{"formula": "CuAuLi₈", "sg": "#88", "case": "under biaxial strain of -1% in the (001) plane", "xc": "HSE12s", "DOS within ~0.4 eV of E_F [states/eV per atom]": 0.333}
{"formula": "MnNi₂", "sg": "#11", "case": "uniaxial strain ∥ [100]: +3%", "xc": "HSE12s", "remark": "doubtful: the cells may be in different spin or electronic states, so their differences needn't come from the stated change", "DOS within ~0.4 eV of E_F [states/eV per atom]": 0.273, "electron spin polarization in an energy window around E_F [%]": -8.27, "highest spin magnetic moment among all atomic sites [Bohr magnetons]": 4.316}